Calculated properties

Crystal & Space group & Theory & Mean Na–neighbor distance (12 nearest neighbors) [Å] & Mean Li–neighbor distance (12 nearest neighbors) [Å] \\
\hline
K₂NaLiCu₄Se₄ & C2/m, monoclinic & HSE06 & 3.025 & 3.004 \\